First-principles data

Cu (Fm-3m), kink on the close-packed B-type step (triangular microfacet) on the (111) surface, using the kinked (17 19 9) surface without reconstruction, kink separation 11.4 Å, terraces of width 7.3 Å
functional: DFT (PBEsol)
kink relaxation energy (unrelaxed minus relaxed): 33 meV
number of extra broken bonds per kink relative to the straight step (3.03 Å cutoff): 1